Simulation summary

With r2SCAN's bands fitted to HSE06's (with spin-orbit coupling), we obtain for monoclinic Pb2Ti4O9F2 in C2/m a band gap of the bands used, in HSE06 with spin-orbit coupling of 3.69 eV.
Calculations on the (110) surface plane of tetragonal Cd4O3S in I-42m with DFT-r2SCAN yield a surface energy of 0.73 J/m².